Calculated properties

formula & case & functional & remark & result \\
\hline
the reactant complex of the gas-phase protolysis VCl4 + N2H4 → V(NH2NH)Cl3 + HCl & doublet & r2SCAN-D4//ωB97X-D3(BJ) & not checked against measurements & enthalpy relative to the separated reactants at 298 K -85.8 kJ mol⁻¹ \\
amorphous In-Ga oxide (In:Ga = 1:1) & Ga atom (bonded to 4 O; to 5 O without the defect; 2.47 Å from the defect) at an O vacancy holding one H (charge -1; as H on metal; the missing O was bonded to 2 In and 2 Ga; nearest metals Ga at 2.3 Å, In at 2.3 Å, Ga at 2.5 Å, In at 2.7 Å and Ga at 2.8 Å) & HSE06 on r2SCAN geometries & such values missed their lab check; a learned potential made the glass; it may ionize in a larger cell; metals trap two of the electrons, and in HSE06 such forms are almost never as stable as charge +1 & C_Q (e²qQ/h) of ⁷¹Ga 35.8 MHz \\
Ca5Zr4O13 in the Ruddlesden-Popper structure & stress-free, space group Cmc21, the ideal Ruddlesden-Popper cell's axes a ≤ b & PBEsol on r2SCAN+rVV10 geometries & this method missed its lab check & aa component of the electronic dielectric tensor 4.54; bb component of the electronic dielectric tensor 4.54; ε∞ along c 4.44 \\
a-InGaZnO (In:Ga:Zn = 1:3:6) & O atom (neighbours Ga at 1.83 Å (which has 4 O), Ga at 1.85 Å (4 O), Zn at 2.36 Å (5 O)), defect-free, quenched sample 5, 1 eV broadening, energy scale calibrated to ZnO's measured peak & r2SCAN with a full core hole & not checked against measurements; a learned potential made the glass & X-ray absorption cross-section σ at O K-edge peak 1 of 3 1.22 Mb; maximum cross-section σ_max of O K-edge absorption peak 2 of 3 0.51 Mb; O K-edge XAS peak height (absolute cross section, 3rd of 3 peaks) 0.39 Mb \\